Computed values

## ε-TaN in No. 189, r2SCAN structure
PBEsol + Boltzmann transport with a constant mean free path results
remark: not checked against measurements
transverse orbital magnetoresistance Δρ/ρ (averaged over three axes, with field times mean free path at 100 T nm): 0.36 %
transverse orbital magnetoresistance Δρ/ρ (averaged over three axes, with field times mean free path at 1000 T nm): 23 %
longitudinal orbital magnetoresistance Δρ/ρ (averaged over three axes, with field times mean free path at 100 T nm): 0.035 %
longitudinal orbital magnetoresistance Δρ/ρ (averaged over three axes, with field times mean free path at 1000 T nm): 1.5 %

## HfSiO4 (amorphous), one H2O molecule, at one cell's bottleneck, in a ring of 2 Hf, 5 Si and 7 O atoms, centred 1.82 Å from the nearest atom of the undisturbed glass, closest contact H to O 1.77 Å
transition-state theory on r²SCAN+rVV10 results
remark: not checked against measurements; a learned potential made the glass; may hold only below about 10^-9 Pa; for the intact gas, which may also react with the glass; uncertain by an order of magnitude or more; a real film may be far more permeable
log10 of the permeability in mol/(m s Pa) (that cell's, dilute gas, 25 °C): -19.6

## the gas-phase dissociative electron attachment e⁻ + OsF5 → OsF4⁻ + F
r²SCAN-D4//ωB97X-D3(BJ) results
remark: not checked against measurements
thermochemical threshold energy at 0 K: -0.25 eV

## the reaction Co(tmeda)Cl* → CoCl* + tmeda* on Co/Si-terminated CoSi(100) precovered with 15.4 Si per nm², 1.56 nm² cell, tmeda: tetramethylethylenediamine
optB88-vdW//rev-vdW-DF2 results
remark: the same calculation in rev-vdW-DF2 missed its lab check on clean surfaces' barriers; the surface itself rearranges; an adsorbed state may be short-lived; the saddle has no imaginary mode on a rigid slab; the layer is metastable; a lower path, on which other bonds change too, may exist; DFT didn't follow the whole path; the saddle is mainly another motion than the bond's breaking
activation barrier from the adsorbed reactant: 1.02 eV

## inward H diffusion at Rh(110), 1.6 H atoms/nm², from its most stable site on the surface to that up to 2.15 Å deep
r²SCAN+rVV10 on rescaled rev-vdW-DF2 geometries results
overall barrier (without zero-point energy): 0.75 eV

## low-density non-crystalline InGaZnO4 (mass density 5.53 g/cm³), Ga atom (bonded to 4 O; 2.81 Å from the defect) at interstitial H (charge +1; as a hydroxyl; nearest metals Ga at 2.4 Å, In at 2.7 Å, Ga at 2.8 Å, Zn at 2.9 Å and Ga at 2.9 Å)
HSE06 on r²SCAN geometries results
remark: such values missed their lab check; a learned potential made the glass
quadrupole coupling C_Q of ⁷¹Ga: -12.4 MHz

## cleavage of the AsH2–OH bond in gas-phase AsH2(OH)
CCSD(T)//ωB97X-D3(BJ) results
remark: not checked against measurements
bond dissociation energy at 0 K: 3.27 eV

## rutile-based superlattice of TiO2 and ZrO2 layered parallel to the (110) plane, 3 and 1 cation planes in turn, stress-free, space group Pm
r²SCAN+rVV10 results
remark: not checked against measurements; the rutile cell can't hold a distortion that may lower it; functionals give different space groups
mean bond length of Ti: 1.952 Å
shortest bond of Ti: 1.825 Å
effective coordination number of Ti: 5.4
largest displacement of Ti from its ideal site: 0.22 Å
mean bond length of Zr: 2.049 Å
shortest bond of Zr: 2.016 Å

## *CHNH → *HCN + *H on t-WSi2(112) (tetragonal phase, Si-terminated)
harmonic transition-state theory on RPBE//rev-vdW-DF2 results
log10 of the forward rate constant in s⁻¹ (200 °C): 4.0
log10 of the forward rate constant in s⁻¹ (300 °C): 5.6
log10 of the forward rate constant in s⁻¹ (400 °C): 6.7

## single gas-phase pair of neutral Mg and Co atoms, lowest electronic state found, relative to the separate atoms
scalar-relativistic CCSD(T) results
remark: not checked against measurements
interaction energy (0.15 Å apart): 10957.1 eV
interaction energy (0.2 Å apart): 6249.2 eV
interaction energy (0.25 Å apart): 3967.5 eV
interaction energy (0.3 Å apart): 2644.6 eV
interaction energy (0.35 Å apart): 1776.2 eV
interaction energy (0.4 Å apart): 1228.4 eV

## Sc-doped antipolar orthorhombic Pbca ZrO2 with 6.25% Sc on the cation sites and 1.56% charge-compensating O vacancies on the O sites, clamped to the polar phase's (001) plane at -2% biaxial strain, in its own lowest orientation, one quasi-random Zr30Sc2O63 cell
HSE06 on r²SCAN+rVV10 geometries results
remark: not checked against measurements
energy relative to the polar Pca21 film: -32.0 meV per formula unit

## bare Ru(0001), reaction RuCpEt(CO)2 → Ru(C5H5)Et(CO)* + CO* (RuCpEt(CO)2 = dicarbonyl(cyclopentadienyl)(ethyl)ruthenium) at a full inhibitor layer of (dimethylamino)trimethylsilane (bound by SiMe3(NMe2) → SiC5H14N* + ½ H2; 1.9 per nm²), less one molecule per cell,, 1.57 nm² cell, gas at 10 Pa
transition-state theory on r²SCAN+rVV10 results
remark: not checked against measurements; the product can fall back, so it assumes a further step that takes 1 s; with estimated vibrations
log10 of the net rate per site in s⁻¹, ignoring competing reactions (150 °C): 2.3
log10 of the net rate per site in s⁻¹, ignoring competing reactions (250 °C): 2.1
log10 of the net rate per site in s⁻¹, ignoring competing reactions (350 °C): 1.9

## IrAl in Pm-3m, free-standing 1.91 nm thick (110) film, 9 atomic layers, 300 K, current along [1-10]
RPBE on rescaled r²SCAN geometries results
remark: not checked against measurements
ballistic conductance per width: 6.81 G₀/nm
ballistic conductance per cross-sectional area: 0.274 ×10¹⁵ S/m²
ratio to the bulk's ballistic conductance per area: 0.852
ratio to the bulk's conductivity (at the same constant relaxation time): 0.751

## amorphous Al2O3 with 7.2 OH per nm², reaction [C2H3O2]* + Ru(tmm)(CO)3 → [C2H3O2]Ru(tmm)(CO)2* + CO (Ru(tmm)(CO)3 = tricarbonyl(trimethylenemethane)ruthenium) at a full inhibitor layer of acetic acid (bound by AcOH + OH* → C2H3O2* + H2O; 5.4 per nm²), 1.11 nm² cell, gas at 10 Pa
transition-state theory on r²SCAN+rVV10 results
remark: not checked against measurements; an unconfirmed saddle; one patch of a glass that a learned potential made; the reference layer relaxed to a lower form; the slab has a lower form; with estimated vibrations
log10 of the net rate per site in s⁻¹, ignoring competing reactions (150 °C): -16.2
log10 of the net rate per site in s⁻¹, ignoring competing reactions (250 °C): -13.4
log10 of the net rate per site in s⁻¹, ignoring competing reactions (350 °C): -11.5

## diamond cubic Si, interstitial Cd atom (Cd_i), net spin 0 μB at charge +2 and 1 μB at charge +1
HISS results
remark: one charge is never the lowest (negative U); this method missed its lab check
transition level above valence band (+2/+1): 0.83 eV
transition level below conduction band (+2/+1): 0.58 eV

## gas-phase dissociative ionization e⁻ + LuMe2 → LuMe⁺ + CH3 + 2 e⁻
ωB97M-V//ωB97X-D3(BJ) results
remark: not checked against measurements
thermochemical threshold energy at 0 K: 8.65 eV

## hexagonal SrIn3 in No. 194, r2SCAN structure
HSE06 + Boltzmann transport with a constant mean free path results
remark: the same calculation in r2SCAN missed its lab check
apparent carrier density from the size of the mean Hall coefficient at 295 K: 1.61 ×10²² cm⁻³
Hall mobility at 295 K per nm of mean free path: 2.84 cm²/(V s)

## tetragonal Hf2Si in No. 140, Hf-Si divacancy
r2SCAN results
remark: this method missed its lab check on diffusion in compounds; a lower path may exist
migration barrier (in the basal plane): 1.72 eV
activation energy of diffusion, formation plus migration (in the basal plane, stoichiometric crystal at 300 °C): 7.90 eV

## gaseous BMe2(NEtMe), name: (ethylmethylamino)dimethylborane
r²SCAN-D4//ωB97X-D3(BJ) results
remark: this method's mean absolute error is over its lab check's limit
vertical ionization energy: 8.55 eV

## tetragonal P42/nmc HfO2 with La substituting 6.25% of the cation sites and charge-compensating vacancies on 1.56% of the O sites, clamped to the polar phase's (111) plane at 0% biaxial strain, in its own lowest orientation, one quasi-random Hf30La2O63 cell
r2SCAN results
remark: not checked against measurements; the tetragonal cell is distorted, and is tetragonal only on average
mean optical permittivity: 4.69

## Zr-doped SrTiO3 perovskite (2 Zr replacing Ti per 8 f.u.), one quasi-random cell, stress-free, space group Cc
r²SCAN+rVV10 results
remark: not checked against measurements
mean bond length of Sr: 2.717 Å
shortest bond of Sr: 2.464 Å
effective coordination number of Sr: 10.2
largest displacement of Sr from its ideal site: 0.18 Å
mean bond length of Zr: 2.065 Å
shortest bond of Zr: 2.026 Å

## the gas-phase dissociative electron attachment e⁻ + GeHCl2 → GeCl2 + H⁻
ωB97M-V//ωB97X-D3(BJ) results
remark: not checked against measurements
thermochemical threshold energy at 0 K: 0.47 eV

## CH3CH2C(O)CCHC/Mo(110) adsorption system
RPBE//rev-vdW-DF2 results
remark: the same calculation in rev-vdW-DF2 missed its lab check
formation energy (against CH4(g), H2O(g) and H2(g)): 6.21 eV

## the gas-phase dissociative electron attachment e⁻ + Rh(MeCp)(C2H4) → Rh(C2H4)⁻ + MeCp
PBE0-D3(BJ)//ωB97X-D3(BJ) results
remark: not checked against measurements
thermochemical threshold energy at 0 K: 2.68 eV